orthorhombic HfZrNbN$_3$(010) slab (No. 44), 4.5 Å thick by PET-MAD-S 1.6 (machine-learned potential) → surface energy 1.4 J/m²
monoclinic PdTaNbSe$_6$ (No. 8), 2D form, 1 layer thick by PBE+D3(BJ) → formation energy -0.6 eV per atom
TiPt₂TeSSe₄, atomically thin sheet by rSCAN → electron affinity 4.8 eV
monoclinic MnP$_2$GeSe$_6$ (No. 5), 2D form, 1 layer thick by DFT-LDA (remark: doubtful: it includes the strain energy of another functional's geometry) → formation energy -0.1 eV per atom
tetragonal ordered ZnSe$_{0.5}$Te$_{0.25}$S$_{0.25}$ (No. 121) by GLLB-SC → hole mass (harmonic mean over directions) 0.344 m_e
monoclinic ordered Si$_{0.5}$Ge$_{2.5}$N$_4$ (No. 6), neutral germanium vacancy (V$_{Ge}$) (site 3 of 5), 28-atom supercell, referenced to the pure elements by r2SCAN meta-GGA (remark: doubtful: it includes the strain energy of another functional's geometry) → formation energy 9.3 eV
SnSiO4 (I41/amd), (110) surface, 4.6 Å film by PET-MAD-S 1.6 (machine-learned potential) → surface energy 1.3 J/m²
orthorhombic germanium diselenide (GeSe$_2$) (No. 43), antimony substituting for germanium (Sb$_{Ge}$) (site 1 of 2), with 8.33% antimony by PBE0 → calculated gap between filled and empty levels 1.710 eV, net spin moment of the cell 1 μB, largest spin moment on one atom 0.231 μB
Nb$_2$SC MAX phase(11-20) slab, 8.2 Å thick by DFT (PBEsol) → work function 4.1 eV
InScNP (R3m) by DFT (PBEsol) → lattice constant a 3.762 Å, lattice constant c 18.83 Å, density 4.421 g/cm³, mean distance to the nearest neighbour 2.261 Å, shortest distance between two atoms 2.193 Å
rhombohedral TaNbVN$_3$ (No. 146) by LAK → density of states within about 0.4 eV of the Fermi level 0.076 states/eV per atom
rhombohedral GeBi$_2$Se$_4$ (No. 160) by rev-vdW-DF2 → lattice constant a 4.103 Å, lattice constant c 39.27 Å, density 7.016 g/cm³, mean distance to the nearest neighbour 2.842 Å, mean spacing of the layers 13.09 Å
hexagonal zinc tin nitride (ZnSnN$_2$) (No. 187), neutral interstitial oxygen (O$_{i}$), 32-atom supercell, referenced to the pure elements by MACE-MPA-0 (machine-learned potential) → formation energy 0.2 eV
monoclinic ordered Ba$_{0.5}$Sr$_{0.5}$FI (No. 11) by DFT (PBEsol) → calculated widest gap near the Fermi level 4.009 eV, calculated gap between filled and empty levels 4.009 eV
tetragonal AlCu(110) slab (No. 123), 7.9 Å thick by RPBE+D3 → work function 4.4 eV
triclinic sodium ferrate(IV) (Na$_4$FeO$_4$) (No. 2), magnesium substituting for sodium (Mg$_{Na}$) (site 3 of 4), with 6.25% magnesium by r2SCAN meta-GGA → net spin moment of the cell 17 μB, largest spin moment on one atom 3.924 μB